Computed values

Task: estimate the r²SCAN+rVV10 result for HfTe8 (P-31m).
Answer: rigidity modulus 17 GPa and elastic modulus 41 GPa

Task: estimate the r²SCAN+rVV10 result for RbY₃Hf₂O₉ (P2₁/m).
Answer: rigidity modulus 71 GPa and elastic modulus 180 GPa

Q: What does r²SCAN+rVV10 give for CsNiIr2Te6 (P-31m)?
A: The rigidity modulus is 10 GPa and the elastic modulus is 27 GPa.

Q: What does r²SCAN+rVV10 give for ordered Ga₀.₅Al₀.₅Te (R3m)?
A: The rigidity modulus is 16 GPa and the elastic modulus is 41 GPa.

Task: estimate the DFT (r2SCAN) result for Zn₂AuAlTe₄ (I4̄2m).
Answer: rigidity modulus 23 GPa and elastic modulus 60 GPa

Task: estimate the DFT (r2SCAN) result for MgMn3Au2Te12 (Pm).
Answer: rigidity modulus 17 GPa and elastic modulus 44 GPa

Q: What does DFT (r2SCAN) give for MoIr₂ (C2/c)?
A: The rigidity modulus is 204 GPa and the elastic modulus is 513 GPa.

Task: estimate the DFT (r2SCAN) result for Ta16Ru7 (I4/mmm).
Answer: rigidity modulus 99 GPa and elastic modulus 261 GPa